DFT results

the reaction Si2H6* → 2 SiH3* on Co/Si-terminated CoSi(100) precovered with 3.4 CO per nm², 1.17 nm² cell by harmonic transition-state theory on r2SCAN+rVV10//rev-vdW-DF2 (remark: the same calculation in rev-vdW-DF2 missed its lab check on clean surfaces' barriers; it may split as it lands; the slab's lower magnetic state isn't used) → log10 of the forward rate constant in s⁻¹ (200 °C) 6.5, log10 of the forward rate constant in s⁻¹ (300 °C) 7.4, log10 of the forward rate constant in s⁻¹ (400 °C) 8.1
monoclinic Al₇BN₈ (Cm), Coᵢ, ordered phase of the alloy, optimal growth conditions for incorporation, Co chemical potential 0 eV relative to its elemental reference by r2SCAN with HSE06 band edges (remark: a lower state may be missing; an unsure finite-size correction; not checked against measurements) → formation energy with Fermi level at valence band top (charge +3) -1.17 eV